Computed values

When HfO2 in the antipolar orthorhombic phase, space group Pbca (No. 61) (coherent with the (111) plane of the polar phase at +3% biaxial strain, in its own most stable orientation) is calculated with r2SCAN (remark: not checked against measurements), the energy referenced to the polar Pca21 film is 6.0 meV per formula unit.